Simulation summary

Within HSE06 on r2SCAN geometries, a Zn atom (bonded to 4 O; 3.48 Å from the defect) at an O vacancy holding two H (charge 0; as two H on metals; the missing O was bonded to 2 In, 1 Ga and 1 Zn; nearest metals Ga at 1.7 Å, Zn at 2.1 Å, In at 2.5 Å, In at 2.8 Å and Ga at 2.9 Å) in low-density a-InGaZnO4 model with ρ = 5.53 g·cm⁻³ (remark: such values missed their lab check; a learned potential made the glass) is found to have a QCC C_Q for Zn-67 of 24.2 MHz.